Computed values

- unmodified gold (111), ordered monolayer of the carboxylic acid C11H5F17O2 (R-COOH → RCOO* + ½ H2, R = 1H,1H,2H,2H-perfluorodecyl), 3.43 molecules/nm², 1 per cell: optB88-vdW on rev-vdW-DF2 geometries (remark: this kind of calculation missed its lab check; such changes were mostly too negative; noisy by about 0.05 eV; without the herringbone reconstruction) overlayer-induced change in work function ΔW 1.10 eV
- fully OH-capped 4H-SiC(0001) surface, one OH per topmost Si, ordered monolayer of the aminosilane C12H29NSi (O-H* + R-SiMe2(NMe2) → O-SiMe2R* + HNMe2, R = octyl), 2.44 molecules/nm², 1 per cell: r2SCAN+rVV10 on rev-vdW-DF2 geometries (remark: this kind of calculation missed its lab check; on the hexagonally stacked one of this polytype's two terraces; such changes were mostly too negative; the uncoated slab has two close forms, which differ in work function) vacuum level shift ΔE_vac on coating, excluding band bending -0.16 eV
- bare tetragonal SrTiO3(001), SrO-ended, ordered monolayer of the carboxylic acid C13H26O2 (R-COOH → RCOO* + H*, R = dodecyl, H* on a surface anion), 4.95 molecules/nm², 3 per cell: optB88-vdW on rev-vdW-DF2 geometries (remark: this kind of calculation missed its lab check; such changes were mostly too negative; includes a rearrangement of the surface) vacuum level shift ΔE_vac on coating, excluding band bending 2.02 eV
- unmodified ruthenium (0001), ordered monolayer of the thiol C6H6S (R-SH → RS* + ½ H2, R = phenyl), 3.97 molecules/nm², 2 per cell: optB88-vdW on rev-vdW-DF2 geometries (remark: this kind of calculation missed its lab check; such changes were mostly too negative; noisy by about 0.05 eV; a ring has leant over, and binds through its carbons) overlayer-induced change in work function ΔW -1.83 eV